First-principles data

crystal  space group  case  theory  remark  result  observed
BaO4Sr  C2/m  -  AM05  -  volume 15 Å^3/atom  -
GeSc4Se3  P2/c  -  SevenNet-0 (machine-learned potential)  -  volume 21 Å^3/atom  -
CoMn3W2  R-3m  -  GGA-PBEsol  -  volume 12 Å^3/atom  -
Ru5W2  R-3m  -1.2% biaxial strain in the (0001) plane  r²SCAN  -  volume 14 Å^3/atom  -
Co3Fe4Ni  I4/mmm  -  GGA-PBEsol  -  DOS within ~0.2 eV of EF 1.067 states/eV per atom; spin polarisation of the electronic states near the Fermi level -74.12 %; largest single-site spin moment (m_max) 2.682 Bohr magnetons  -
Ag2GeSSe2  Cmc21  +2.4% biaxial strain in the (001) plane  MS0  -  calculated Eg (direct) 0.711 eV  -
Bi2Te3-type In2Te3  R-3m  +1.5% uniaxial strain along [11-20]  rVV10  -  DOS within ~0.2 eV of EF 0.316 states/eV per atom; total energy per atom referenced to zero strain 1.059 meV/atom; tension-positive uniaxial stress 0.685 GPa  -
ZrIrCo4  F-43m  +1.5% uniaxial strain along [001], other dimensions held  HSE  -  DOS within ~0.2 eV of EF 0.425 states/eV per atom; spin polarisation of the electronic states near the Fermi level -8.29 %; largest single-site spin moment (m_max) 2.171 Bohr magnetons  -
S6Se2Ti3V  P3m1  on the lattice of W3VS6Se2  rVV10  -  mean nearest-neighbour distance 2.432 angstrom; mean distance between the titanium site and the 6 closest atoms 2.449 angstrom  -
O4SiTi  Cmmm  -  GGA-PBEsol  without LO-TO splitting  highest Γ-point phonon frequency 849 1/cm  -
NbSn2TaY2  P-4m2  +1.5% shear strain between [110] and [001]  HISS  -  calculated band gap Eg 0.0 eV  -
C4CoMgN4Se4  I-4  -  DFT-LDA  -  largest single-site spin moment (m_max) 2.425 Bohr magnetons  -
CrCuSe4Sn  Imma  -  GGA-PBEsol  -  calculated band gap Eg 0.0 eV  CrCuSe4Sn (cubic, Fd-3m): band gap = 0.5 eV
Cu2S4SiZn  Pc  -3% biaxial strain in the (001) plane  GGA-PBEsol  -  harmonic mean of the directional hole effective masses 0.761 m₀; total energy per atom referenced to zero strain 16.16 meV/atom; half-trace of the in-plane stress tensor (compression negative) -4.782 GPa  -
NbSe2Te2Ti  C2/m  -  vdW-DF2  -  calculated band gap Eg 0.0 eV  -
LaNa2SSbTe3  Pm  -  AM05  doubtful: it includes the strain energy of another functional's geometry  enthalpy of formation -1.0 eV per atom  -